DFT results

| Crystal | System | Method | Remark | Result |
|---|---|---|---|---|
| amorphous In-Ga mixed oxide with a molar In-to-Ga ratio of 1:5 | Ga atom (neighbours O at 1.86, 1.89 and 1.93 Å; H at 1.53 Å; nearest metal Ga at 3.12 Å; 1.53 Å from the defect) at interstitial H (charge -1; as H on metal; nearest metals Ga at 1.5 Å, Ga at 2.7 Å, Ga at 2.8 Å, Ga at 2.9 Å and Ga at 3.1 Å) | LAK ΔSCF on r2SCAN geometries | not checked against measurements; a learned potential made the glass; usually not the lowest form at this charge; without the cell's charged background, about 0.2 eV higher per unit of positive charge | E$_B$(Ga 2p) − ⟨E$_B$(Ga 2p, defect-free film)⟩ -0.19 eV |
| glassy Ga$_2$O$_3$ | Ga atom (with a share of the trapped electrons; neighbours O at 1.91, 1.93 and 2.02 Å; nearest metal Ga at 2.40 Å; 1.63 Å from the defect) at an O vacancy holding one H (charge -1; as H on metal; the missing O was bonded to 3 Ga; nearest metals Ga at 1.6 Å, Ga at 1.9 Å, Ga at 2.1 Å, Ga at 3.2 Å and Ga at 3.4 Å) | HSE06 ΔSCF on r2SCAN geometries | not checked against measurements; a learned potential made the glass; metals trap two of the electrons; without the cell's charged background, about 0.2 eV higher per unit of positive charge | E$_B$(Ga 2p) − ⟨E$_B$(Ga 2p, defect-free film)⟩ -0.41 eV |
| amorphous Ga-Zn mixed oxide with a molar Ga-to-Zn ratio of 1:1 | Ga atom (with a share of the trapped electrons; neighbours O at 1.92, 1.92 and 2.07 Å; nearest metal Zn at 2.36 Å; 3.43 Å from the defect) at interstitial H (charge -1; as a hydroxyl; nearest metals Ga at 2.4 Å, Zn at 2.5 Å, Zn at 2.5 Å, Ga at 2.8 Å and Ga at 3.0 Å) | r2SCAN ΔSCF | not checked against measurements; a learned potential made the glass; metals trap two of the electrons; without the cell's charged background, about 0.2 eV higher per unit of positive charge | E$_B$(Ga 2p) − ⟨E$_B$(Ga 2p, defect-free film)⟩ -0.64 eV |
| a-SiO$_2$/a-InGaZnO$_4$ stack (model 2) | Ga atom (bonded to 4 O at 1.80 to 1.89 Å; 3.4 Å from the defect's centre; 3.4 Å into the amorphous InGaZnO4 from the interface) at an O vacancy with added F (charge +1; 4.0 Å into the amorphous InGaZnO4 from the interface) in a stack | PBEsol ΔSCF on HSE06 geometries | atoms' shifts narrowly missed their lab check; one small model of the interface; includes a wider rearrangement of the stack; atoms move off their sites | Ga 2p core-level shift with respect to the mean binding energy in the interior of a-InGaZnO$_4$ without the defect 0.14 eV; initial-state contribution to the Ga 2p core-level shift relative to the mean line position inside defect-free amorphous InGaZnO$_4$ 0.14 eV; final-state term in ΔE$_B$(Ga 2p), taking the interior mean of the defect-free amorphous InGaZnO$_4$ as zero 0.00 eV |